Simulation summary

formula  symmetry  system  functional  result
Mg₆Zn₂PN  P4/mmm  lattice parameters set to Mg₆Zn₂BN values  PBE+D3  D(E) averaged from about 0.2 eV below to about 0.2 eV above EF 0.341 states/eV per atom
NiCuAl₂  P2/m  -  DFT-PBEsol  D(E) averaged from about 0.2 eV below to about 0.2 eV above EF 0.359 states/eV per atom; ⟨vF⟩ 6.752 10⁵ m/s